Simulation summary

formula; symmetry; system; experiment; method; remark; result
orthorhombic Cs4LiAgBi2; Amm2; 2 + 2 superlattice; -; PET-MAD-S 1.6 (machine-learned potential); -; "shear modulus (VRH average) 5.61 GPa; Young's modulus E in the Hill approximation 14.54 GPa; Poisson's ratio (Hill) 0.296; v_L (polycrystal) 1.976 km s⁻¹; v_t (polycrystal) 1.064 km s⁻¹; Debye temperature from elastic constants 99.73 K"
CoBr2; -; two-dimensional (2D) nanosheet, two layers, parallel, Br over Br; -; HSEsol; doubtful: the run may have ended in a false, metastable or unconverged electronic or spin state; theoretical band gap 3.2 eV
monoclinic Ga4SbPAs2; Pc; 2 + 2 superlattice; -; DFT-PBEsol; -; "P–neighbour distance averaged over the 4 closest atoms 2.370 angstrom; Sb–neighbour distance averaged over the 4 closest atoms 2.605 angstrom"
BaAl2Ga2; Fmmm; 3 + 3 superlattice; -; DFT-PBEsol; -; volume 22 Å3/atom
cubic HfZrCo4; F-43m; 1 + 1 superlattice; -; DFT-r2SCAN; -; N(E) within ~0.4 eV of E_F 1.218 states/eV per atom
cubic Ni; Fm-3m; -; saturation moment per atom 0.6 μB (fcc); revPBE; -; net magnetic moment μ 0.6 μ_B/atom
HfSSe; C2/m; -; -; r2SCAN+D3(BJ); -; "unit-cell parameter a 13.66 angstrom; b lattice parameter 3.679 angstrom; lattice parameter c 6.370 angstrom; crystal density 6.733 g/cc; mean nearest-neighbour distance 2.576 angstrom; conventional-cell β 116.9 degrees"
orthorhombic PdFePtNi; Pmmm; -; -; MACE-MPA-0 (machine-learned potential); -; E_form -0.1 eV/atom
hexagonal CsMgBr3; P63/mmc; -; -; PET-MAD-S 1.6+D3(BJ) (machine-learned potential); -; E_form -2.1 eV/atom
Cr2S2Se; -; two-dimensional (2D) nanosheet; -; PBE+D3(BJ); -; E_form -0.3 eV/atom
monoclinic InZnSiN3; Cc; -; -; DFT-PBE; doubtful: it includes the strain energy of another functional's geometry; E_form -0.4 eV/atom
Zr2CSe MAX phase; P63/mmc; -; -; MACE-MPA-0 (machine-learned potential); -; "c44 92.06 GPa; highest phonon frequency at q = 0 for the cell used in the calculation 454.3 cm⁻¹; Poisson's ratio (Hill) 0.255; v_L (polycrystal) 6.274 km s⁻¹; v_t (polycrystal) 3.598 km s⁻¹; Debye temperature from elastic constants 466.1 K"
Bi2Se2Te; -; two-dimensional (2D) nanosheet; -; PBE+D3(BJ); -; "unit-cell parameter a 4.198 angstrom; mean nearest-neighbour distance 2.940 angstrom; vertical height h between the lowest and highest atoms 7.318 angstrom"
rhombohedral CsLuS2; R-3m; -; -; BLYP; -; hole effective mass (harmonic mean over directions) 0.561 m_e
InTe; -; sheet, two layers, parallel, Te over a hollow; -; PET-MAD-S 1.6+D3(BJ) (machine-learned potential); -; interlayer binding energy E_b of the two sheets 0.288 J/m^2
tetragonal Ti2TaNbRu4; P4/mmm; 1 + 1 superlattice; -; MACE-MPA-0 (machine-learned potential); -; E_form -0.5 eV/atom
PtSe2; -; sheet, two layers, parallel, Se over Pt; -; r2SCAN+rVV10; -; interlayer binding energy E_b of the two sheets 0.293 J/m^2
trigonal FeCoPd; P3m1; -; -; DFT-r2SCAN; -; "N(E) within ~0.4 eV of E_F 0.874 states/eV per atom; DOS spin polarization near E_F -68.68 %; maximum local spin moment 3.030 Bohr magnetons"
Pd; Fm-3m; -; plasma energy 6.5 eV (crystalline, Drude range up to 0.16 eV, damping 0.16 eV, optical); vdW-DF; -; "direction-averaged Drude plasma frequency 6.507 eV; direction-averaged resistivity scaling figure of merit (ρ_0λ) 4.802 10⁻¹⁶ Ω m²"
hexagonal TaWS4; P-6m2; -; -; rev-vdW-DF2; -; theoretical band gap 0.0 eV
InGaTe2; -; sheet, two layers, turned 180°, Te over Te; -; SCAN; doubtful; EA 4.2 eV
trigonal BaSrCd4As4; P-3m1; 2 + 2 superlattice; -; DFT (LDA); doubtful: it includes the strain energy of another functional's geometry; E_form -0.7 eV/atom
trigonal HfZrCN; P3m1; 3 + 3 superlattice; -; PET-MAD-S 1.6 (machine-learned potential); -; E_form -1.4 eV/atom
MnBi2Te4; -; two-dimensional (2D) nanosheet, two layers, parallel, Te over a deeper Te; -; PBE+D3(BJ); -; "maximum local spin moment 4.171 Bohr magnetons; interlayer binding energy E_b of the two sheets 0.443 J/m^2"